Computed values

Q: What does PBEsol ΔSCF on r2SCAN+rVV10 geometries give for a surface Al atom (bonded to 6 Ni and 3 Al, and to Cl of the adsorbate; 0.2 Å above the adsorbate-free surface's top heavy atom; one of 4 alike) beside reacted SnCl4 (split into Cl3Sn (on Al and Ni) and Cl (on Al and Ni)) on bare NiAl(110) (coverage 1.08 per nm²) (remark: its lab check passed, but had no case like this; its calibration, in a metal, may not carry over; other products may be lower)?
A: The Al 2p3/2 binding energy (referenced to the Fermi level, calibrated to one measured line) is 72.83 eV.

Q: What does r2SCAN ΔSCF on r2SCAN+rVV10 geometries give for a surface Al atom (bonded to 3 O, and to Se of the adsorbate; 0.6 Å above the adsorbate-free surface's top heavy atom) beside reacted H2Se (split into HSe (on Al) and H (on O)) on clean α-Al2O3(0001) slab (adsorption density 0.73 nm⁻²) (remark: its lab check passed, but had no case like this; its calibration, in a metal, may not carry over; other products may be lower)?
A: The BE(Al 2p3/2) relative to E_vac of the surface prior to adsorption (single-line experimental calibration) is 78.37 eV.